Simulation summary

a slab model of the orthorhombic Pca21 Hf<sub>0.5</sub>Zr<sub>0.5</sub>O<sub>2</sub> (111) surface (free-standing, 4 cation layers) (polarization along the c axis, alternating Hf/Zr layers, per 45 Å² surface cell: 4 adsorbed H<sub>2</sub>O per side, 1 H⁺ moved from the positive to the negative side) was studied in one-shot HSE06 on r2SCAN+rVV10 orbitals and geometries (remark: not checked against measurements), where its energy relative to the bulk monoclinic (P21/c) phase and free H2O at 0 K equals 5.2 meV per cation. Within r2SCAN+rVV10, a freestanding (201)-oriented antipolar Pbca HfO<sub>2</sub> thin film with a thickness of 8 cation layers (orientation given for a 10.0 × 5.2 × 5.0 Å bulk cell, each surface carrying 6 adsorbed H<sub>2</sub>O per 74 Å²) (remark: not checked against measurements) is found to have an energy relative to the bulk monoclinic (P21/c) phase and free H2O at 0 K of 9.1 meV per cation and an energy of the crystal that it was cut from relative to the bulk monoclinic (P21/c) phase of 24.0 meV per cation.